Calculations on a lead-for-sodium substitution in Rb2Na2ThO4 (C2/m, monoclinic) (substituted fraction x = 1/6) with DFT (PBEsol) yield a M_tot per cell of 1 μ_B and a maximum local spin moment of 0.022 μ_B. Calculations on a bismuth-for-copper substitution in delafossite LaCuO2 (substituted fraction x = 1/8) with BLYP (remark: doubtful: the moment doesn't fit the electron count, so bands are partly filled on this k-mesh) yield a M_tot per cell of 1.562 μ_B and a maximum local spin moment of 0.861 μ_B. With r2SCAN+rVV10, we obtain for a strontium-for-bismuth substitution in rhombohedral BiFeO3 (R3c, rhombohedral) (substituted fraction x = 1/8) a M_tot per cell of 1 μ_B and a maximum local spin moment of 3.881 μ_B. With DFT (PBEsol), we obtain for a neutral vacant barium site in BaZnOS (Pca2_1, orthorhombic) (supercell of 32 atoms) a M_tot per cell of 1.955 μ_B and a maximum local spin moment of 0.220 μ_B.